Computed values

Crystal, Space group, System, Theory, Remark, Result
InPbGaF6, "P312, #149", at the lattice parameters of InCdGaF6, SOGGA11-X, -, strong-absorption edge at α = 10 × 10⁴ cm⁻¹ 5.657 eV; power reflection coefficient at 589 nm 5.996 %; refractive index at 589 nm 1.649; extinction coefficient k at 589 nm 0.000; refractive index at 193 nm 1.783; extinction coefficient k at 193 nm 0.709
C6H6Se4, "P21, #4", -, DD-r²SCANH+SOC, -, calculated lowest direct bandgap 2.405 eV
LiAg2InCl6, R3, on the lattice of LiAg2BiCl6, WC, doubtful, reciprocal of the direction-averaged inverse hole effective mass 2.607 mₑ
Cs2AuAs, "Cmcm, #63", at the lattice parameters of Cs2AuSb, r²SCAN+D3(BJ), -, calculated lowest direct bandgap 1.052 eV
Ge4SeTe3, "Pm, #6", "+1.6% uniaxial deformation along [100], cell otherwise fixed", DFT-LDA, "doubtful: the cells may differ in a second way, such as a distortion that only some of them made, so their differences needn't come from the stated change", electron band mass 0.19 mₑ
CaZnBiSb, "I4/mmm, #139", ε_biax = -0.5% in the (100) plane, DFT (r2SCAN), -, c-axis lattice parameter 21.89 Å; mass per unit volume 6.764 g/cm3; mean distance to the closest neighbouring atom 3.004 Å; minimum distance from Sb to its nearest neighbors 2.770 Å; longest Sb–X distance (X = first-shell neighbor) 2.783 Å; perpendicular strain ε_⊥ along the (100) normal 0.365 %
Ta3W2Mo3, "Immm, #71", uniaxial [010] strain of +2.4%, LDA (VWN), -, calculated energy band gap 0.00 eV
CuAuIn, "Imma, #74", -, DFT (PBEsol), -, average volume per atom 18.6 Å^3/atom
B20 PtAl, "P213, #198", -, PET-OMat-S (machine-learned potential), -, average volume per atom 14.8 Å^3/atom
Co3Ni2, "P4/mmm, #123", ε_biax = +0.75% in the (110) plane, HSE03, -, density of states within about 0.2 eV of the Fermi energy 0.456 states/eV per atom; spin polarization P close to the Fermi level -53.30 %; largest on-site spin moment 2.121 Bohr magnetons
In2Al2Ga2Te5Se, Cm, +3% uniaxial strain along [010], HSE06+D3, -, calculated energy band gap 1.48 eV
Hf5ZrSe3, "R3, #146", -, MACE-MPA-0 (machine-learned potential), without LO-TO splitting, ω_max(Γ) 186 cm⁻¹
BaLaC, "P4/nmm, #129", -, MS-B86bl, doubtful: it includes the strain energy of another functional's geometry, formation energy from the elements 0.15 eV per atom
Rb2CaSe2O8, "R-3m, #166", -, revTPSS, doubtful, reciprocal of the direction-averaged inverse hole effective mass 4.441 mₑ
CuAlF6, P3, -, SevenNet-l3i5 (machine-learned potential), -, average volume per atom 11.7 Å^3/atom
GaAlNSb, "P3m1, #156", -, BEEF-vdW, -, density of states within about 0.2 eV of the Fermi energy 0.312 states/eV per atom